First-principles data

compound & space group & system & method & remark & result \\
\hline
amorphous mixed oxide of indium, gallium and zinc in the atomic proportions 2:2:1 & - & O atom (bonded to 1 In, 1 Ga and 1 Zn; 3.89 Å from the defect) at interstitial H (charge +1; as a hydroxyl; nearest metals Ga at 2.4 Å, In at 2.5 Å, Ga at 2.5 Å, Zn at 2.6 Å and Ga at 2.9 Å) & r2SCAN meta-GGA & not checked against measurements; a learned potential made the glass; without the cell's charged background, about 0.2 eV higher per unit of positive charge; with the core hole its sign may differ & initial-state oxygen 1s core-electron binding energy minus its mean value in the film without defects 0.24 eV; initial-state O 1s core-level shift (CLS) from the same atom's binding energy in the pristine structure 0.09 eV \\
tetragonal polymorph of HfO$_2$ (P42/nmc) with tin replacing 18.8% of the host cations & - & stress-free, Hf$_{26}$Sn$_6$O$_{64}$ SQS supercell, one configuration & HSE06 on r2SCAN+rVV10 geometries & not checked against measurements; the tetragonal cell is distorted, and is tetragonal only on average & highest occupied level relative to that of the polar Pca2_1 phase, aligned at the anions -0.08 eV; CBM relative to the polar Pca21 phase's CBM, anion-aligned 0.08 eV \\
gas-phase dissociative electron attachment e⁻ + Si(vinyl)Cl → Si(vinyl)⁻ + Cl & - & - & CCSD(T)//ωB97X-D3(BJ) & not checked against measurements & thermochemical onset at 0 K 3.39 eV \\
Σ5 (001) twist grain boundary in rock-salt TiN & - & - & RPBE & not checked against measurements & specific grain boundary energy 1.972 J/m² \\
isolated neutral Ti–Re atom pair & - & b = 0 trajectory on the lowest electronic state found, as a function of relative translational energy & scalar-relativistic PBE0 & not checked against measurements & minimum approach distance at an energy of 300 eV 0.838 Å; minimum approach distance at an energy of 1000 eV 0.625 Å; minimum approach distance at an energy of 3000 eV 0.4473 Å \\
freestanding monolayer 2H-MoSe$_2$ with NH at the Se site & - & - & r2SCAN+rVV10 & not checked against measurements & formation energy when neutral (from N2 gas, H2 gas and solid Se) -0.08 eV \\
Na on Ti's site in amorphous TiN & - & mean over sites & PBEsol on r2SCAN geometries & not checked against measurements; a learned potential made the glass; sites were chosen for an easy hop of the host's atom & activation barrier for a jump into an adjacent vacant Ti site 0.43 eV \\
antipolar orthorhombic (Pbca) Hf$_{0.5}$Zr$_{0.5}$O$_2$ where Mo fills 12.5% and charge-compensating vacancies fill 6.25% of the cation sites & - & stress-free, Zr$_{14}$Hf$_{12}$Mo$_4$O$_{64}$ SQS supercell, one configuration & DFT-LDA & not checked against measurements & min(a$_{pc}$, b$_{pc}$, c$_{pc}$) 4.938 Å; b$_{pc}$ (a$_{pc}$ ≤ b$_{pc}$ ≤ c$_{pc}$) 4.995 Å; largest pseudocubic lattice parameter 5.184 Å \\
Lu-doped rocksalt Al$_{0.75}$Sc$_{0.25}$N with 12.5% of the cation sites substituted & - & stress-free, Al$_{30}$Sc$_{12}$Lu$_6$N$_{48}$ SQS supercell, one configuration & r2SCAN meta-GGA & the same calculation in r2SCAN+rVV10 missed its lab check & total energy difference with respect to the wurtzite phase 189.8 meV per formula unit \\
RhAl & Pm$\bar{3}$m & freestanding [110]-oriented nanowire, 0.8 nm in diameter,, periodic Al$_8$Rh$_8$ cell of 16 atoms, current parallel to the wire, at 300 K & r2SCAN meta-GGA & not checked against measurements; very sensitive to the Fermi level & G$_{ball}$ (ΔE$_F$ = -0.2 eV) 5.61 G₀; G$_{ball}$ (ΔE$_F$ = -0.1 eV) 3.66 G₀; G$_{ball}$ (ΔE$_F$ = +0.1 eV) 5.91 G₀; G$_{ball}$ (ΔE$_F$ = +0.2 eV) 6.96 G₀ \\
one Ir adatom on freestanding perfect 1H-MoS$_2$ monolayer with the in-plane lattice expanded by 4% biaxially & - & at the top of the penetration barrier & r2SCAN+rVV10 & - & sheet distortion energy (E$_{dist}$) 5.86 eV \\
•Ge≡Ge3 defect near the Al$_2$O$_3$/Ge(001) interface & - & 0.6 Å into the Ge from interface 2, the lower (001) face of Ge against Al2O3, total charge 0, reaction: Ge• + H2O → Ge-OH + H & r2SCAN meta-GGA & one path at one site in one model; the bonds that change differ from those named; the released atom ends up bonded, not free; not checked against measurements & transition-state energy, E$_{TS}$, with the bare neutral dangling bond and H$_2$O in the gas phase as the energy zero -0.48 eV \\